Calculated properties

At the DFT-HSE06 level, antisite Cu on the Al sublattice (CuAl) in Al₂Cu₂Te₃Se in C2 shows an ε(-1/-2) − Ev of 0.78 eV and an Ec − ε(-1/-2) of 1.27 eV.

At the r2SCAN with HSE06 band edges level, Al in an interstitial position (Alᵢ) in ZrO₂ in P4₂/nmc (remark: further charges may be stable) shows an ε(+3/+2) − Ev of 4.86 eV, an Ec − ε(+3/+2) of 0.85 eV, an ε(+2/+1) − Ev of 5.05 eV and an Ec − ε(+2/+1) of 0.65 eV.

At the DFT-HSE06 level, a substitutional Sb impurity at the Ge site (SbGe) in Na₈GeAs₄ in Fd3̄m (remark: further charges may be stable) shows an ε(+1/0) − Ev of 0.68 eV and an Ec − ε(+1/0) of 0.02 eV.

At the DD-RSH-CAM level, interstitial Ti in monoclinic HfO2 in P21/c shows an ε(+4/+3) − Ev of 2.76 eV, an Ec − ε(+4/+3) of 4.11 eV, an ε(+3/+2) − Ev of 3.96 eV, an Ec − ε(+3/+2) of 2.91 eV, an ε(+2/+1) − Ev of 4.88 eV and an Ec − ε(+2/+1) of 1.99 eV.